Calculated properties

Mn4AlSiC2 (space group P-6m2) | r2SCAN | formation enthalpy -0.15 eV atom⁻¹
orthorhombic Ga2ZnBa3 (space group #65) | r2SCAN | formation enthalpy -0.29 eV atom⁻¹
YFe2CP (space group Cmcm) | r2SCAN | formation enthalpy -0.63 eV atom⁻¹
MgTiAg2 (space group Fm-3m) | r2SCAN | formation enthalpy -0.02 eV atom⁻¹